amorphous phase of In-Ga-Zn-O with 2:1:3 cation stoichiometry, O atom (bonded to 4 Zn; 3.73 Å from the defect) at an O vacancy holding two H (charge +2; as one H on metal and a hydroxyl; the missing O was bonded to 1 Ga and 3 Zn; nearest metals Zn at 1.9 Å, Zn at 2.0 Å, Zn at 2.3 Å, Ga at 3.1 Å and Zn at 3.4 Å)
functional: LAK on r²SCAN geometries
remark: such values missed their lab check; a learned potential made the glass
nuclear quadrupole coupling constant C_Q of ¹⁷O: -1.31 MHz

a-InGaO (In:Ga = 1:5), O atom (neighbours Ga at 1.78 Å (which has 4 O), Ga at 1.86 Å (5 O); 2.41 Å from the defect) at an O vacancy (charge +2; the missing O was bonded to 3 Ga; nearest metals Ga at 1.9 Å, Ga at 2.2 Å, Ga at 2.8 Å, Ga at 3.0 Å and Ga at 3.3 Å)
functional: HSE06 on r²SCAN geometries
remark: such values missed their lab check; a learned potential made the glass; includes a lasting rearrangement of the glass
nuclear quadrupole coupling constant C_Q of ¹⁷O: 4.49 MHz
electric field gradient asymmetry parameter: 0.63

amorphous phase of In-Ga-Zn-O with 1:3:6 cation stoichiometry, O atom (bonded to 1 Ga and 2 Zn at 1.84 to 1.98 Å), defect-free, quenched sample 8
functional: LAK on r²SCAN geometries
remark: such values missed their lab check; a learned potential made the glass; the sign means little, as η is near 1
nuclear quadrupole coupling constant C_Q of ¹⁷O: -4.26 MHz

a-InZnO (In:Zn = 1:5), O atom (bonded to 2 In and 2 Zn; 3.31 Å from the defect) at interstitial H (charge -1; as a hydroxyl; nearest metals Zn at 2.4 Å, Zn at 2.5 Å, Zn at 2.7 Å, Zn at 2.8 Å and In at 2.8 Å)
functional: LAK on r²SCAN geometries
remark: such values missed their lab check; a learned potential made the glass; it may ionize in a larger cell; metals trap two of the electrons, and in HSE06 such forms are almost never as stable as charge +1; includes a lasting rearrangement of the glass
nuclear quadrupole coupling constant C_Q of ¹⁷O: 1.56 MHz

amorphous phase of In-Ga-Zn-O with 1:1:2 cation stoichiometry, O atom (bonded to 2 Ga and 1 Zn; 2.88 Å from the defect) at an O vacancy holding one H (charge +1; as H on metal; the missing O was bonded to 2 Ga and 1 Zn; nearest metals Ga at 1.8 Å, Zn at 2.2 Å, Ga at 2.9 Å, Zn at 3.1 Å and Zn at 3.2 Å)
functional: DFT-r2SCAN
remark: such values missed their lab check; a learned potential made the glass; includes a lasting rearrangement of the glass
nuclear quadrupole coupling constant C_Q of ¹⁷O: 5.34 MHz
electric field gradient asymmetry parameter: 0.54

amorphous phase of In-Ga-Zn-O with 5:1:6 cation stoichiometry, O atom (bonded to 2 In and 1 Zn; 2.87 Å from the defect) at an O vacancy holding one H (charge +1; as H on metal; the missing O was bonded to 2 In and 1 Ga; nearest metals Ga at 1.8 Å, In at 2.5 Å, In at 2.5 Å, Zn at 3.2 Å and In at 3.6 Å)
functional: DFT-r2SCAN
remark: such values missed their lab check; a learned potential made the glass
nuclear quadrupole coupling constant C_Q of ¹⁷O: 4.64 MHz
electric field gradient asymmetry parameter: 0.73

am-In₂O₃, O atom (bonded to 3 In at 2.09 to 2.21 Å), defect-free, quenched sample 5
functional: LAK on r²SCAN geometries
remark: such values missed their lab check; a learned potential made the glass
nuclear quadrupole coupling constant C_Q of ¹⁷O: 3.26 MHz

a-InZnO (In:Zn = 2:1), O atom (bonded to 3 In and 1 Zn; 3.96 Å from the defect) at two interstitial H from a split H2 (charge 0; as one H on metal and a hydroxyl; the metals nearest to either H are Zn at 1.6 Å, Zn at 2.4 Å, In at 2.5 Å, Zn at 2.6 Å and In at 2.7 Å)
functional: HSE06 on r²SCAN geometries
remark: such values missed their lab check; a learned potential made the glass
nuclear quadrupole coupling constant C_Q of ¹⁷O: -2.29 MHz

amorphous phase of In-Ga-Zn-O with 10:1:1 cation stoichiometry, O atom (neighbours Zn at 1.95 Å (which has 4 O), In at 2.18 Å (5 O), In at 2.20 Å (4 O), In at 2.20 Å (5 O); 2.47 Å from the defect) at interstitial H (charge -1; as H on metal; nearest metals In at 1.9 Å, In at 2.0 Å, Zn at 2.5 Å, In at 3.0 Å and In at 3.6 Å)
functional: DFT-r2SCAN
remark: such values missed their lab check; a learned potential made the glass; usually not the lowest form at this charge
nuclear quadrupole coupling constant C_Q of ¹⁷O: -0.89 MHz
electric field gradient asymmetry parameter: 0.87

a-InGaZnO₄ (low density, 4.75 g/cc), O atom (bonded to 2 In, 1 Ga and 1 Zn; 2.43 Å from the defect) at an O vacancy (charge +2; the missing O was bonded to 1 In, 1 Ga and 2 Zn; nearest metals Zn at 1.9 Å, Ga at 2.2 Å, In at 2.6 Å, Zn at 2.7 Å and Zn at 3.0 Å)
functional: DFT-r2SCAN
remark: such values missed their lab check; a learned potential made the glass; includes a lasting rearrangement of the glass
nuclear quadrupole coupling constant C_Q of ¹⁷O: -1.03 MHz
electric field gradient asymmetry parameter: 0.63

amorphous In-Ga oxide (In:Ga = 1:2), O atom (bonded to 2 In and 2 Ga; 3.06 Å from the defect) at an O vacancy (charge +2; the missing O was bonded to 2 Ga; nearest metals Ga at 2.2 Å, Ga at 2.7 Å, Ga at 2.9 Å, In at 3.4 Å and In at 3.5 Å)
functional: DFT-r2SCAN
remark: such values missed their lab check; a learned potential made the glass
nuclear quadrupole coupling constant C_Q of ¹⁷O: 2.90 MHz
electric field gradient asymmetry parameter: 0.46

amorphous phase of In-Ga-Zn-O with 3:2:1 cation stoichiometry, O atom (bonded to 1 In, 1 Ga and 1 Zn; 3.99 Å from the defect) at interstitial H (charge +1; as a hydroxyl; nearest metals Zn at 2.4 Å, In at 2.5 Å, Zn at 2.5 Å, Ga at 2.6 Å and Zn at 2.7 Å)
functional: LAK on r²SCAN geometries
remark: such values missed their lab check; a learned potential made the glass
nuclear quadrupole coupling constant C_Q of ¹⁷O: 4.96 MHz

amorphous phase of In-Ga-Zn-O with 1:2:1 cation stoichiometry, O atom (bonded to 2 Ga and 1 Zn; 2.73 Å from the defect) at an O vacancy holding one H (charge -1; as H on metal; the missing O was bonded to 1 In, 1 Ga and 1 Zn; nearest metals Ga at 1.6 Å, Zn at 1.7 Å, In at 2.5 Å, Zn at 3.2 Å and Ga at 3.2 Å)
functional: LAK on r²SCAN geometries
remark: such values missed their lab check; a learned potential made the glass; metals trap two of the electrons, and in HSE06 such forms are almost never as stable as charge +1; the sign means little, as η is near 1
nuclear quadrupole coupling constant C_Q of ¹⁷O: -4.76 MHz

amorphous phase of In-Ga-Zn-O with 2:1:1 cation stoichiometry, O atom (bonded to 3 In and 1 Zn; 3.43 Å from the defect) at an O vacancy holding one H (charge +1; as H on metal; the missing O was bonded to 1 In and 2 Ga; nearest metals Ga at 1.7 Å, Ga at 2.2 Å, In at 2.3 Å, In at 3.0 Å and Zn at 3.4 Å)
functional: HSE06 on r²SCAN geometries
remark: such values missed their lab check; a learned potential made the glass
nuclear quadrupole coupling constant C_Q of ¹⁷O: 2.22 MHz

a-InGaO (In:Ga = 2:1), O atom (bonded to 3 In and 1 Ga; 3.30 Å from the defect) at an O vacancy (charge 0; the missing O was bonded to 2 In and 2 Ga; nearest metals Ga at 1.6 Å, In at 2.1 Å, Ga at 2.2 Å, In at 2.4 Å and Ga at 3.4 Å)
functional: DFT-r2SCAN
remark: such values missed their lab check; a learned potential made the glass; the structure isn't a minimum in HSE06
nuclear quadrupole coupling constant C_Q of ¹⁷O: -2.93 MHz
electric field gradient asymmetry parameter: 0.78

a-GaZnO (Ga:Zn = 1:5), O atom (bonded to 1 Ga and 2 Zn; 2.87 Å from the defect) at an O vacancy holding one H (charge -1; as H on metal; the missing O was bonded to 1 Ga and 3 Zn; nearest metals Zn at 1.6 Å, Zn at 2.2 Å, Zn at 2.2 Å, Ga at 2.3 Å and Zn at 3.3 Å)
functional: LAK on r²SCAN geometries
remark: such values missed their lab check; a learned potential made the glass; it may ionize in a larger cell; metals trap two of the electrons, and in HSE06 such forms are almost never as stable as charge +1
nuclear quadrupole coupling constant C_Q of ¹⁷O: 4.45 MHz